Calculated properties

4H-SiC (P63mc) with Mn on 1.56% of the Si sites (7.6×10²⁰ cm⁻³), periodic array of neutral dopants, site beside 4 C (quasi-cubic), at the undoped r2SCAN lattice, site symmetry 3m, no spin-orbit coupling / HSE06 on r2SCAN geometries (remark: not checked against measurements; another form is close in energy, and other methods may prefer it) / mean energy of the minority-spin Mn d level in the conduction band above the valence band edge: 3.92 eV / bottom of the minority-spin manganese d level in the conduction band above the valence band edge: 3.31 eV / top of the minority-spin-channel Mn d band inside the conduction band, referenced to the VBM: 4.43 eV / degree of filling of the minority-spin manganese d impurity level lying in the conduction band: 0.0 % / Mn site projection of the spin-minority Mn d-derived conduction-band state: 53 %
a shorted capacitor of wurtzite Al0.67Sc0.33N (0001) on Mo(110) and under Al(111), 8 cation planes thick, ordered alloy with zigzag chains of the rarer cation, bcc Mo and fcc Al strained to fit the film, abrupt single-domain model, polarized toward the top interface / PBEsol on r2SCAN+rVV10 geometries (remark: not checked against measurements) / out-of-plane electric field E_z inside the film (negative if antiparallel to P): 0.2 MV/cm
AlN(10-10) with 1 ML OH atop surface Al and 1 ML H atop surface N (one per site), band of the bend of OH bonded to Al (mixed with the Al-O stretch of OH bonded to Al; one mode per cell) at the reacting site after the step O-H* + Hf(NMe2)4 → O-Hf(NMe2)3* + HNMe2, cell area 0.9 nm² / rev-vdW-DF2 (remark: the product may have lower forms) / harmonic frequency: 688 1/cm
O vacancy with 2 neighboring O replaced by 2 N, near the a-HfO2/a-In2O3 interface, a-In2O3 side of interface 1, d = 0.6 Å / HSE06 (remark: one site in one model; a lower state of another sort isn't counted; a lower structure may be missing; includes a wider rearrangement of the stack; an unsure charge correction; not checked against measurements) / passivation energy E_pass with N2 and O2 molecules as atom reservoirs, negative for exothermic, at mid-gap E_F of amorphous In2O3: 2.71 eV
HfO2 [Pca2_1], carbon–hydrogen defect pair (C_O–H_i), charge +1, at a 3-fold site of O, C1 symmetry, local vibrational mode: the highest of 4, mainly a stretch of C-H / r2SCAN / anharmonic fundamental wavenumber without mode coupling: 2935 1/cm / anharmonic first-overtone frequency: 5751 1/cm / anharmonic fundamental ν_01 after H → D isotopic substitution: 2173 1/cm / anharmonic H/D frequency ratio: 1.351 / anharmonic frequency shift relative to the harmonic value: -3.9 %
amorphous oxide with a metal composition of In:Ga:Zn = 1:4:1, Ga atom (with a share of the trapped electrons; neighbours O at 1.91, 1.98 and 2.02 Å; nearest metal Ga at 2.65 Å; 1.55 Å from the defect) at an O vacancy holding one H (charge -1; as H on metal; the missing O was bonded to 2 Ga and 1 Zn; nearest metals Ga at 1.5 Å, Ga at 1.5 Å, Zn at 2.1 Å, Zn at 3.5 Å and Zn at 3.6 Å) / LAK on r2SCAN geometries (remark: such values missed their lab check; a learned potential made the glass; metals trap two of the electrons, and in HSE06 such forms are almost never as stable as charge +1) / ⁷¹Ga quadrupolar coupling constant C_Q: -29.3 MHz / quadrupolar asymmetry parameter η_Q: 0.21
*RuF5 → *RuF4 + *F on Ru(0001) predosed with aluminum to 13.8 atoms nm⁻², surface cell area 1.02 nm² / harmonic transition-state theory on RPBE//rev-vdW-DF2 (remark: may be too fast, as any rise to the separated fragments isn't counted; further bonds break past the saddle) / log10 of the reaction probability per gas-surface collision at 300 °C: 0.0
1.5% biaxially tensile-strained SiO2/Si(001) stack, Si atom (bonded to 3 Si at 2.37 to 2.48 Å; 2.1 Å from the defect's centre; 8.6 Å into the Si from the interface) at a Si vacancy (charge +1; spin moment 1 μB; 7.6 Å into the Si from the interface) in a stack / HSE06 (remark: one small model of the interface) / ground-state intrinsic atomic orbital (IAO) charge on the silicon atom: 0.00 e
cleavage of MoO2Br2* into MoO2Br* + Br* on a tetragonal MoSi2(112) slab terminated by Si and pre-covered by 4.0 N(CH3)2 per nm², surface cell area 1.24 nm² / r2SCAN+rVV10//rev-vdW-DF2 (remark: the same calculation in rev-vdW-DF2 missed its lab check on clean surfaces' barriers; the surface itself rearranges; the saddle has no imaginary mode on a rigid slab) / intrinsic activation energy of the surface step, from the adsorbed reactant: 0.35 eV
amorphous oxide with a metal composition of In:Ga:Zn = 4:1:1, O atom (bonded to 2 In, 1 Ga and 1 Zn at 1.86 to 2.19 Å), quenched sample no. 7, free of defects / r2SCAN with semicore states (remark: such values missed their lab check; a learned potential made the glass) / electric quadrupole coupling constant C_Q of the O-17 nucleus: 2.81 MHz
3C-GaP, barium atom occupying a gallium lattice site (BaGa) / HSE06 (remark: not checked against measurements) / ZPL (e⁻ capture at q = 0): 1.22 eV / reorganisation energy λ for electron capture by a centre of charge 0: 0.30 eV / avg. phonon energy (e⁻ capture at q = 0): 33 meV / lower limit of the Huang-Rhys parameter for electron capture at q = 0: 8.9 / classical electron capture barrier for charge state 0: 0.72 eV / luminescence peak if a centre of charge 0 captures an electron radiatively: 0.92 eV
Si-I, silver–hydrogen defect pair (Ag_Si–H_i), charge 0, spin 1, about C3v symmetry, nucleus: Si with 4 Si at 2.35 to 2.36 Å, 5.8 Å from the atom with the most spin, mean of 6 alike / DD-PBE0 on HSE06 geometries (remark: not fully relaxed; the isotropic part lacks core polarization) / ²⁹Si isotropic hf coupling (A_xx + A_yy + A_zz)/3: -3.92 MHz / ²⁹Si anisotropic HFCC A_aniso (A∥ = A_iso + 2A_aniso): -1.07 MHz
bare (110)-oriented Mo, band of the C-H stretch of CH3 bonded to three Mo (the 2nd highest in wavenumber of 3 such; one mode per cell) at the reacting site after the step InMe3 → InMe2* + Me*, cell area 1.1 nm² / PBEsol (remark: such values missed their lab check in r2SCAN+rVV10; the product may have lower forms) / harmonic frequency: 2661 1/cm
amorphous oxide with a metal composition of In:Ga:Zn = 2:1:3, O atom (of a hydroxyl; neighbours Zn at 2.01 Å (which has 5 O), Zn at 2.01 Å (4 O), Zn at 2.02 Å (4 O); H at 0.971 Å; 0.97 Å from the defect) at interstitial H (charge +1; as a hydroxyl; nearest metals Zn at 2.2 Å, Zn at 2.4 Å, Zn at 2.4 Å, Zn at 2.5 Å and Zn at 3.2 Å), convolved with a 1 eV broadening function, energies calibrated on the observed peak of ZnO / r2SCAN with a full core hole (remark: such values missed their lab check; a learned potential made the glass; includes a lasting rearrangement of the glass) / rising-edge energy at 0.25 Mb in the O K-edge absorption spectrum: 533.65 eV / O K-edge XAS intensity-weighted average energy (IWAE, 528–548 eV): 539.82 eV / O K-edge XAS peak position (1st of 2 peaks): 535.4 eV / photon energy of O K-edge absorption peak 2 of 2: 538.3 eV
bare (10-10)-oriented β-Si3N4 surface, C atom (bonded to 3 H and C) of intact adsorbed acetic acid, at a coverage of 0.76/nm² / r2SCAN ΔSCF on r2SCAN+rVV10 geometries (remark: not checked against measurements; at best metastable, as a reacted form is lower; a bond of the surface opens) / chemical shift ΔE_b of the carbon 1s binding energy relative to carbon bonded to 3 hydrogen atoms and to carbon in AcOH vapour: -1.65 eV / ΔBE_initial-state(C 1s) vs. C bonded to 3 H and C in AcOH(g): -0.38 eV / relaxation contribution to the C 1s chemical shift, referenced to carbon bonded to 3 H and one C in the free AcOH molecule: -1.27 eV
cubic O3Y2 [Ia-3], hafnium–silicon defect pair (HfY–SiY), q = -1, point group C1 / RPBE at r2SCAN's lattice / average distance between the defect Si atom and 2 neighboring O atoms: 1.733 angstrom
aqueous conversion of [ScF3(OH)(H2O)2]⁻ (distorted octahedral, singlet) to [ScF3(OH)]⁻ (tetrahedral, singlet), equation balanced using liquid H2O / ωB97M-V/SMD//B3LYP-D4 with no outer waters (remark: not checked against measurements) / standard Gibbs energy change at 25 °C: 11.0 kJ mol⁻¹
In-Zn-O in the amorphous phase (In:Zn at. ratio 2:1), O atom (neighbours In at 2.11 Å (which has 5 O), In at 2.13 Å (5 O), In at 2.32 Å (5 O), In at 2.33 Å (6 O)), pristine, quenched model 3, 1 eV broadening, energies calibrated against the measured ZnO peak / LAK with a full core hole on r2SCAN geometries (remark: such values missed their lab check; a learned potential made the glass) / rising-edge energy at 0.25 Mb in the O K-edge absorption spectrum: 531.54 eV / O K-edge XAS intensity-weighted average energy (IWAE, 528–548 eV): 538.03 eV / O K-edge XAS peak position (1st of 2 peaks): 533.3 eV / photon energy of O K-edge absorption peak 2 of 2: 541.9 eV
TiO2(101) (anatase, clean surface), Cl atom (bonded to Ta; 4.2 Å above the adsorbate-free surface's top heavy atom) of intact adsorbed TaCl5, at a coverage of 0.86/nm² / PBEsol ΔSCF on r2SCAN+rVV10 geometries (remark: its lab check passed, but had no case like this) / E_B(Cl 2p3/2) (adsorbate-free surface E_vac = 0, calibrated to one experimental line): 203.83 eV
In and Gd co-doped wurtzite AlN (12.5% and 12.5% of cation sites, respectively), unstressed, one Al36In6Gd6N48 SQS, uniform polarity inversion across the flat-layer hexagonal state / r2SCAN+rVV10 (remark: not checked against measurements) / transition-state energy for polarization switching, relative to the initial polar state: 273.5 meV per formula unit / E_reversed − E_initial (dopants fixed in place): 2.1 meV per formula unit / half of the polarisation reversal 2P_s along the c-axis: 121.4 μC cm⁻²
reaction ZrCp2Cl2(g) + 9/2 SiH2I2(g) → ZrSi2(s) + 2 CpH(g) + 3/2 SiI4(g) + SiCl2(g) + 2 H2(g) + 3 HI(g) / r2SCAN+rVV10//rev-vdW-DF2 (remark: this method missed its lab check, putting depositions too far uphill) / electronic reaction energy ΔE_r: 5.76 eV / Δ_rG at 200 °C, p_i = 1 bar for every gas: 3.26 eV / Δ_rG at 300 °C, p_i = 1 bar for every gas: 2.78 eV / Δ_rG at 400 °C, p_i = 1 bar for every gas: 2.30 eV
hexagonal La2O3 [P-3m1], Si on La's site next to Sr on La's site, charge +1, spin 1/2, about C1 symmetry, nucleus: O with 1 Si at 1.65 Å and 2 La at 2.62 to 2.73 Å, 2.8 Å from the atom with the most spin / HSE06 (remark: a lower, rearranged state exists) / ¹⁷O principal hyperfine coupling constant (smallest in magnitude): -1.53 MHz / oxygen-17 hyperfine interaction tensor eigenvalue with the middle absolute value: -1.85 MHz / ¹⁷O A-tensor eigenvalue of largest magnitude: -30.7 MHz / core spin-polarisation contribution to A_iso(¹⁷O): 8.02 MHz
clean rutile GeO2(110), ordered monolayer of the alcohol C18H38O (R-OH → RO* + H*, R = octadecyl, H* on a surface anion), molecules packed at 2.8 per nm², 1 to a cell / rev-vdW-DF2 (remark: not checked against measurements; sensitive to the slab's thickness) / average reaction energy per adsorbate (uncoated surface and gas as reference, negative = favourable): -2.93 eV / monolayer formation energy per unit area from the uncoated surface and the gas (negative if favourable): -8.2 eV/nm²
Cu on the Si site at the tetragonal MoSi2(110)‖β-Si3N4(0001) coincidence interface, solute in place of Si, 1.0 Å away from the interface plane, areal density one solute per 0.53 nm², 3:1 cell matching, rotation angle 29.9°, Si3N4 in-plane strains of 3.1% and 2.8% / r2SCAN (remark: not checked against measurements; an idealized interface, with no sites tried inside the Si3N4) / segregation energy relative to a substitutional site in bulk MoSi2 (negative = favorable segregation): 0.22 eV
NTi [Fm-3m], ordered alloy with O on 1 of 8 N sites, neutral Ti8N7O cell of symmetry Fm-3m, in tension along [100], other stresses relaxed / RPBE / tensile Cauchy stress σ at a strain of 15%: 23.7 GPa
bare Pt(111), Ga atom (in C2H5Ga; bonded to C, and to 3 Pt of the surface) of reacted GaEt3 (split into C2H5Ga (on Pt) and 2 × C2H5 (on Pt)), coverage 0.94 per nm² / r2SCAN+rVV10 (remark: other products may be lower) / gallium–carbon bond length: 1.95 angstrom / length of the shortest bond from gallium to surface platinum: 2.44 angstrom / largest Ga(adsorbate)–Pt(surface) bond distance: 2.48 angstrom / z coordinate relative to the highest non-hydrogen atom of the slab without adsorbate: 1.9 angstrom
the reaction cyclo[C(CH3)(NCH3)N(CH3)Si]* → SiC(CH3)(NCH3)2* on Ni/Si-terminated NiSi(010) (axes b < a < c) / rev-vdW-DF2 (remark: not checked against measurements; a bond is so stretched that an adsorbate may be little more than its pieces; the surface itself rearranges; a pose that displaces a surface atom is lower) / surface reaction energy ΔE, each adsorbate in its own cell: -0.05 eV
tetragonal (P42/nmc) Hf0.5Zr0.5O2 co-doped with 3.12 at.% Mg and 6.25 at.% Ta (cation basis), 0 GPa, Zr15Hf14Ta2MgO64 quasirandom supercell, single configuration / r2SCAN+rVV10 (remark: the tetragonal cell is distorted, and is tetragonal only on average) / effective coordination of Mg atoms: 5.1 / mean bond length around Mg: 2.093 angstrom / effective coordination of O atoms: 3.2 / mean bond length around O: 2.128 angstrom
a-InGaZnO4 (cooling rate 3 K/ps), Zn atom (bonded to 5 O; 3.58 Å from the defect) at an O vacancy holding one H (charge -1; as H on metal; the missing O was bonded to 2 In and 2 Zn; nearest metals In at 1.7 Å, Zn at 1.9 Å, In at 2.1 Å, Zn at 2.4 Å and Ga at 3.4 Å) / HSE06 on r2SCAN geometries (remark: such values missed their lab check; a learned potential made the glass; it may ionize in a larger cell; metals trap two of the electrons, and in HSE06 such forms are almost never as stable as charge +1) / C_Q (e²qQ/h) of ⁶⁷Zn: -16.8 MHz
beta-Ga2O3, tin–hydrogen defect pair (Sn_Ga–H_i), charge 0, on the Ga site with 6 O at 1.94 to 2.07 Å, atom: Ga with 1 H at 1.70 Å and 4 O at 1.88 to 1.90 Å, 1.7 Å from the defect / PBEsol ΔSCF on r2SCAN geometries (remark: such values missed their lab check, which had only other elements) / Ga 2p XPS chemical shift vs. the equivalent site in the defect-free crystal: -0.50 eV / Ga 2p core-level binding energy shift relative to the average over Ga sites in the perfect crystal: -0.43 eV
the reaction O2* → 2 O* on Al/Cu-terminated η2-CuAl(001) (axes b < c < a) / harmonic transition-state theory on r2SCAN+rVV10//rev-vdW-DF2 (remark: the same calculation in rev-vdW-DF2 missed its lab check on barriers; the saddle has no imaginary mode on a rigid slab; it probably has a faster way to split; the saddle is mainly another motion than the bond's breaking) / decadic logarithm of the forward rate coefficient in s⁻¹ at 200 °C: 11.7 / decadic logarithm of the forward rate coefficient in s⁻¹ at 300 °C: 11.9 / decadic logarithm of the forward rate coefficient in s⁻¹ at 400 °C: 11.9 / base-10 logarithm of the per-site reverse rate constant in s⁻¹ at 300 °C and unit coverages: -22.6 / log10 of the reaction probability per gas-surface collision at 300 °C: 0.0
the aqueous conversion of [Ru(C2H6O7P2)(H2O)4] (octahedral, singlet, ligand bound by 2 phosphoryl O, protonated at alcohol O and phosphoryl O ×2) to [Ru(C2H6O7P2)(H2O)5] (octahedral, singlet, ligand bound by 1 phosphoryl O, protonated at alcohol O and phosphoryl O ×2), balanced by liquid water; ligand, in any protonation state: 1-hydroxyethane-1,1-diphosphonate / PBE0-D3(BJ)/SMD//B3LYP-D4 with no outer waters (remark: not checked against measurements) / standard Gibbs energy change at 25 °C: 3.4 kJ mol⁻¹